First-principles data

Formula  Space group  Functional  Formation energy from the elements [eV atom⁻¹]
trigonal CsInBiH  No. 156  rev-vdW-DF2  -0.27